Computed values

At the r²SCAN with semicore states level, an O atom (bonded to 2 In and 1 Zn at 1.89 to 2.10 Å) in InGaZnO₄ in a low-density amorphous state at 4.75 g/cm³ (defect-free, quenched sample 5) (remark: such values missed their lab check; a learned potential made the glass) shows a ¹⁷O quadrupole coupling C_Q (eQV_zz/h) of 5.10 MHz.